First-principles data

Formula; Symmetry; Case; Method; Phonon contribution to the electrical resistivity at 77 K (Ziman formula) [micro-ohm cm]
Sb3Sc4Se; Cmmm, #65; -; the Boltzmann equation for a metal (r2SCAN, scaled by Ziman's formula, with PBEsol's spin-orbit correction); 3.07
Li5Pd4Pt; P-6m2, #187; spin-orbit: if heavy; the Boltzmann equation for a metal (r2SCAN, scaled by Ziman's formula, with PBEsol's spin-orbit correction); 0.58
BiIn3Te4; I4/mmm, #139; -; the Boltzmann equation for a metal (r2SCAN, scaled by Ziman's formula, with PBEsol's spin-orbit correction); 17.02
Li2PdPt; P-6m2, #187; spin-orbit: if heavy; the Boltzmann equation for a metal (r2SCAN, scaled by Ziman's formula, with PBEsol's spin-orbit correction); 0.72
BiIn2Te; P4/mmm, #123; spin-orbit: if heavy; the Boltzmann equation for a metal (r2SCAN, scaled by Ziman's formula, with PBEsol's spin-orbit correction); 7.54
Hf2N3Sc; P63mc, #186; spin-orbit: if heavy; the Boltzmann equation for a metal (r2SCAN, scaled by Ziman's formula, with PBEsol's spin-orbit correction); 2.05
Au6Pd5Sb; P4/mmm, #123; spin-orbit: if heavy; the Boltzmann equation for a metal (r2SCAN, scaled by Ziman's formula, with PBEsol's spin-orbit correction); 3.13
Mo3Ta; Fm-3m, #225; spin-orbit: if heavy; the Boltzmann equation for a metal (r2SCAN, scaled by Ziman's formula, with PBEsol's spin-orbit correction); 0.69
GeSiTa; I4mm, #107; spin-orbit: if heavy; the Boltzmann equation for a metal (r2SCAN, scaled by Ziman's formula, with PBEsol's spin-orbit correction); 1.21
WMoAlB2; Cmcm; spin-orbit: if heavy; the Boltzmann equation for a metal (r2SCAN, scaled by Ziman's formula, with PBEsol's spin-orbit correction); 1.20
AlTaZn2; P4/mmm, #123; spin-orbit: if heavy; the Boltzmann equation for a metal (r2SCAN, scaled by Ziman's formula, with PBEsol's spin-orbit correction); 0.95